Calculated properties

Calculations on an O atom (bonded to 1 Ga and 2 Zn; 2.68 Å from the defect) at an O vacancy (charge +2; the missing O was bonded to 1 In and 3 Zn; nearest metals Zn at 2.2 Å, Zn at 2.6 Å, In at 2.7 Å, Zn at 2.7 Å and Zn at 3.3 Å) in amorphous In-Ga-Zn oxide (In:Ga:Zn = 3:1:1) with HSE06 on r²SCAN geometries (remark: such values missed their lab check; a learned potential made the glass) yield a ¹⁷O C_Q of -4.21 MHz. With detailed balance with unit sticking on optB88-vdW//rev-vdW-DF2, we obtain for cyclo[CH2CH2CH2CH2CH2CH2]* on Ir(211) (remark: the same calculation in rev-vdW-DF2 missed its lab check on binding energies) a desorption rate constant at 200 °C, log10(k/s⁻¹) of 5.6, a desorption rate constant at 300 °C, log10(k/s⁻¹) of 7.3 and a desorption rate constant at 400 °C, log10(k/s⁻¹) of 8.4. Calculations on an isolated Pt adatom on a free-standing β-As monolayer with r²SCAN+rVV10 (remark: the same atoms are lower as another defect; depends on the cell's size; not checked against measurements) yield an uncharged-defect formation energy (μ_Pt from bulk fcc Pt) of 2.07 eV. With transition-state theory on HSE06-D3(BJ)//r²SCAN+rVV10, we obtain for an inhibitor layer of pyridine (bound by pyridine → pyridine*) on a-Ta2O5 slab with 4.7 surface OH per nm² (1.27 nm² slab cell, inhibitor loading 0.8 molecules/nm²) (remark: r2SCAN+rVV10 missed its lab check on layers' densities and losses; one patch of a glass that a learned potential made; the slab has a lower form) a decadic logarithm of the molecular desorption rate constant in s⁻¹ at 150 °C of 0.2, a decadic logarithm of the molecular desorption rate constant in s⁻¹ at 250 °C of 3.4, a decadic logarithm of the molecular desorption rate constant in s⁻¹ at 350 °C of 5.6 and a decadic logarithm of the molecular desorption rate constant in s⁻¹ at 450 °C of 7.1.